Formula  Symmetry  Case  Theory  Remark  Specific surface energy [J m-2]
(001) Ge<sub>2</sub>O<sub>7</sub>Sr<sub>3</sub> surface  #139  -  r2SCAN+rVV10  -  0.83
(101) In<sub>8</sub>Mg<sub>4</sub>Sr surface  #139  -  r²SCAN  -  0.52
HfVIr  Cmcm  (131) surface  r²SCAN  -  2.74
(310) potassium hexaboride surface  #221  -  r²SCAN  -  1.57
TeSeO4  Ima2  (110) surface  r²SCAN  -  0.33
(116) Ca<sub>2</sub>P<sub>3</sub>Pd<sub>2</sub>Pt<sub>2</sub> surface  #119  -  r²SCAN  -  1.15
(101) MoO<sub>4</sub>Zr surface  #141  -  r2SCAN+rVV10  -  1.57
(001) ordered FeGa<sub>0.25</sub>Al<sub>0.75</sub> surface  #47  -  r²SCAN  -  1.71
(301) yttrium cobaltite surface  #62  nonmagnetic calculation  r²SCAN  may be polar  1.91
(0001) gallium sesquisulfide surface  #164  -  r2SCAN+rVV10  -  0.14
(101) Ir<sub>3</sub>Si<sub>4</sub> surface  #62  -  r²SCAN  -  1.97
(111) BeP<sub>2</sub>Sn surface  #122  -  r2SCAN+rVV10  may be polar  1.27